We ran RPBE on Ag2CaGe2 (I4/mmm) (remark: not checked against measurements) and found that its spin-summed Fermi surface area is 19.2 Å⁻², its average carrier speed at the Fermi level is 8.84 ×10⁵ m/s and its N(E_F) is 0.300 states/(eV atom). We ran r²SCAN on LiNi2Si (Fm-3m) (remark: not checked against measurements) and found that its spin-summed Fermi surface area is 48.5 Å⁻², its average carrier speed at the Fermi level is 6.27 ×10⁵ m/s and its N(E_F) is 0.541 states/(eV atom). When Li2IrIn (F-43m) is calculated with r2SCAN+SOC (remark: not checked against measurements), the spin-summed Fermi surface area is 25.8 Å⁻², the average carrier speed at the Fermi level is 8.10 ×10⁵ m/s and the N(E_F) is 0.318 states/(eV atom). When C15 HfMo2 is calculated with r²SCAN (remark: not checked against measurements), the spin-summed Fermi surface area is 25.3 Å⁻², the average carrier speed at the Fermi level is 6.55 ×10⁵ m/s and the N(E_F) is 0.473 states/(eV atom). We ran HSE06 on SrAg2Ge2 (I4/mmm) (remark: not checked against measurements) and found that its spin-summed Fermi surface area is 18.9 Å⁻², its average carrier speed at the Fermi level is 10.1 ×10⁵ m/s and its N(E_F) is 0.255 states/(eV atom). We ran RPBE on TiAl3-type Pd3Ta (remark: not checked against measurements) and found that its spin-summed Fermi surface area is 19.9 Å⁻², its average carrier speed at the Fermi level is 5.86 ×10⁵ m/s and its N(E_F) is 0.366 states/(eV atom). We ran GGA-PBEsol on beta′-AuZn (remark: not checked against measurements; the lattice has imaginary phonons at 295 K in one or more functionals) and found that its spin-summed Fermi surface area is 37.5 Å⁻², its average carrier speed at the Fermi level is 15.0 ×10⁵ m/s and its N(E_F) is 0.238 states/(eV atom). We ran r²SCAN on tetragonal Al3Zr (D023 structure) (remark: not checked against measurements) and found that its spin-summed Fermi surface area is 15.9 Å⁻², its average carrier speed at the Fermi level is 7.79 ×10⁵ m/s and its N(E_F) is 0.238 states/(eV atom). We ran r2SCAN+SOC on MAX-phase CGaV2 (remark: not checked against measurements) and found that its spin-summed Fermi surface area is 25.7 Å⁻², its average carrier speed at the Fermi level is 3.82 ×10⁵ m/s and its N(E_F) is 0.589 states/(eV atom). We ran HSE06 on LaPd2Si2 (I4/mmm) (remark: not checked against measurements) and found that its spin-summed Fermi surface area is 25.0 Å⁻², its average carrier speed at the Fermi level is 8.26 ×10⁵ m/s and its N(E_F) is 0.357 states/(eV atom). We ran TASK on C49 HfSi2 (remark: not checked against measurements) and found that its spin-summed Fermi surface area is 13.2 Å⁻², its average carrier speed at the Fermi level is 7.74 ×10⁵ m/s and its N(E_F) is 0.186 states/(eV atom). We ran TASK on Heusler Ga2IrLi (remark: not checked against measurements) and found that its spin-summed Fermi surface area is 36.3 Å⁻², its average carrier speed at the Fermi level is 10.4 ×10⁵ m/s and its N(E_F) is 0.322 states/(eV atom).